Computed values

| Formula | Space group | Method | Formation energy [eV per atom] | expt. |
|---|---|---|---|---|
| PdPt3Cu6 | P21/m | r2SCAN | -0.14 | - |
| Bi2O3 | I213 | r2SCAN | -1.19 | Bi2O3 (P21/c): formation enthalpy -1.19 eV/atom |
| YHfSnN3 | Cm | r2SCAN+rVV10 | -1.38 | - |
| orthorhombic NiSi<sub>3</sub> | Cmcm | r2SCAN | -0.05 | - |